formula, symmetry, case, method, remark, result
ZnCuSr2, No. 160, "uniaxial [11-20] strain of +3.6%, laterally clamped", PBEsol, without LO-TO splitting, top optical phonon 166 cm⁻¹
Sc2O, No. 186, -, LDA, -, density of states within about 0.2 eV of the Fermi level 0.833 states/eV per atom